First-principles data

In(0001) surface in P63/mmc, no. 194, 5.5 Å thick film by revPBE → density of states within about 0.2 eV of the Fermi level 0.727 states/eV per atom
Mg3Sn, (0001)-oriented film, approximately 10 Å thick, with Ag on the outermost Mg sites by GGA-PBEsol (remark: doubtful) → density of states within about 0.2 eV of the Fermi level 0.431 states/eV per atom
Pt4Pd(100) surface in C2/m, no. 12, 8.0 Å thick film by PW91 → density of states within about 0.2 eV of the Fermi level 1.746 states/eV per atom
TaTiAl8(110) surface in P2/m, no. 10, 5.1 Å thick film by GGA-PBE (remark: doubtful) → density of states within about 0.2 eV of the Fermi level 0.646 states/eV per atom